First-principles data

OFR2 predicts that intermetallic CoNiCu3 [Imm2, #44] (at p = 5 GPa) has a calculated electronic band gap of 0.00 eV.